LDA predicts that AlCsSO (Imma) (remark: doubtful: the cell and its end members may not have kept one structure) has a mixing energy relative to CsAlO2 and CsAlS2 in the Fd-3m structure of -66.06 meV atom⁻¹.